Task: estimate the r2SCAN result for hexagonal Sc₄TlAl [P6̄m2].
Answer: ρ 5.12 g/cm^3, energy relative to the most stable decomposition products 5 meV atom⁻¹, cohesion energy 4.00 eV per atom and total density of states (TDOS) at E_F 0.75 per eV per atom

Q: What does r2SCAN give for V4GaN2 [Cmcm]?
A: The ρ is 6.50 g/cm^3, the energy relative to the most stable decomposition products is 74 meV atom⁻¹, the cohesion energy is 5.34 eV per atom and the total density of states (TDOS) at E_F is 0.63 per eV per atom.

Q: What does r2SCAN give for monoclinic ordered Sr₀.₈₇₅Ca₀.₁₂₅RhTeO₆ [C2]?
A: The ρ is 5.40 g/cm^3, the energy relative to the most stable decomposition products is 11 meV atom⁻¹ and the cohesion energy is 4.57 eV per atom.

Q: What does r2SCAN+rVV10 give for CaIn2F8 [C2/m]?
A: The ρ is 4.46 g/cm^3, the energy relative to the most stable decomposition products is 44 meV atom⁻¹ and the cohesion energy is 4.52 eV per atom.

Task: estimate the r2SCAN result for layered LiCoO₂ [R3̄m].
Answer: ρ 5.12 g/cm^3 and cohesion energy 4.75 eV per atom
In the lab, LiCoO2 (R-3m) shows a density of 5.1 g/cm³ (α-NaFeO2 type, theoretical (X-ray) density).

Q: What does r2SCAN give for HfCuGeAs [P4/nmm]?
A: The ρ is 9.92 g/cm^3, the energy relative to the most stable decomposition products is 15 meV atom⁻¹, the cohesion energy is 4.83 eV per atom and the total density of states (TDOS) at E_F is 0.13 per eV per atom.

Q: What does r2SCAN+U give for rhombohedral Mg₈Mn₃O₁₁ [R3̄m]?
A: The ρ is 4.14 g/cm^3 and the energy relative to the most stable decomposition products is 14 meV atom⁻¹.

Q: What does r2SCAN+U+rVV10 give for monoclinic Bi₃Mn₂O₆Cl [P2/c]?
A: The ρ is 6.99 g/cm^3 and the energy relative to the most stable decomposition products is 56 meV atom⁻¹.

Q: What does r2SCAN give for rock salt ZrB [Fm3̄m]?
A: The ρ is 5.72 g/cm^3, the cohesion energy is 6.36 eV per atom and the total density of states (TDOS) at E_F is 0.552 per eV per atom.
Experiment gives ZrB (Fm-3m) a density of 6.7 g/cm³ (cubic, theoretical density).

Task: estimate the r2SCAN result for HfZrGe4 [Amm2].
Answer: ρ 8.60 g/cm^3, energy relative to the most stable decomposition products -1 meV atom⁻¹, cohesion energy 5.15 eV per atom and total density of states (TDOS) at E_F 0.27 per eV per atom

Task: estimate the r2SCAN+rVV10 result for rhombohedral MgZr(BO₃)₂ [R3̄].
Answer: ρ 3.96 g/cm^3, energy relative to the most stable decomposition products 15 meV atom⁻¹ and cohesion energy 6.81 eV per atom

Q: What does PBEsol give for Sb2O(SO4)2 [P41212]?
A: The ρ is 3.88 g/cm^3 and the energy relative to the most stable decomposition products is -7 meV atom⁻¹.